Formula, Space group, System, Theory, Result
Sn3O4, No. 14, "neutral vacancy on the O sublattice, 4e (0.23, 0.68, 0.5), O-rich environment", r²SCAN+rVV10, unrelaxed formation energy 4.70 eV; change of net moment 0.0 μB
monoclinic Ga2O3, -, defect pair of Cl replacing O and Si replacing Ga, r²SCAN, binding energy (positive if they attract) (Cl_O(+1) + Si_Ga(+1) → Cl_O–Si_Ga(+2)) -1.17 eV